Simulation summary

Crystal & Symmetry & Method & Remark & ΔE$_{mix}$ vs. R$\bar{3}$m Sb$_3$Te$_2$ and R$\bar{3}$m Sb$_3$Se$_2$ [meV per atom] \\
\hline
monoclinic Sb$_6$TeSe$_3$ & Pm, No. 6 & PET-MAD-S 1.6 (machine-learned potential) & doubtful & 3.182 \\